Calculated properties

PBEsol run on ordered Mg0.25Cd0.75Se0.25Te0.75 (Pm, no. 6) finished: me* = 0.08 m_0
r2SCAN run on TiPdZnAl (F-43m, no. 216), neutral antisite Ti on the Pd sublattice (TiPd), 32-atom simulation cell finished: average DOS within approximately ±0.4 eV of the Fermi level = 0.460 states/eV per atom
HISS+SOC run on TiNbPdZn(1 1 0) slab (P4mm, no. 99), film 7.9 angstroms in thickness finished: workfunction = 4.10 eV
PBEsol run on ordered BiSeI0.25Cl0.75 (Pm, no. 6) finished: formation energy per atom = -0.62 eV/atom
HSE06 run on CaMg2PBi (P3m1), (11-20) surface, 6.7 Å film finished: IP = 4.68 eV
PBEsol run on FePd3Cu (Cmcm) finished: V/N = 13.5 Å³/atom
HSE06 run on Mg3TaPd4(1 1 0) slab (P4/mmm, no. 123), film 10.3 angstroms in thickness (remark: doubtful: it includes the strain energy of another functional's geometry) finished: surface energy = 1.37 J/m²
mBEEF run on Be2Y2SiO7 (P-42_1m, no. 113), neutral Y interstitial (Y_i), 48-atom cell, μi = μi(pure element) (remark: doubtful: it includes the strain energy of another functional's geometry) finished: formation energy E_f = 8.39 eV
HSE06 run on perovskite GdVO3(1 0 0) slab, film 11.2 angstroms in thickness (remark: not the ground state; doubtful) finished: calculated bandgap = 2.08 eV
LDA run on Nb2WS6 (C2/m), sheet, 1 layer finished: workfunction = 5.79 eV
PBEsol run on Cs2TaOCl5 (I4mm, no. 107), neutral O monovacancy (VO), 36-atom simulation cell (remark: doubtful: the moment doesn't fit the electron count, so bands are partly filled on this k-mesh) finished: calculated maximum gap around the Fermi energy = 2.858 eV, calculated E_LUMO − E_HOMO = 0.000 eV
optB86b-vdW run on W2MoS5Te (P3m1), neutral Mo vacancy, 36-atom cell (remark: doubtful: the moment doesn't fit the electron count, so bands are partly filled on this k-mesh) finished: total spin magnetic moment of the cell = 1.637 μ_B, maximum site-projected spin moment = 0.237 μ_B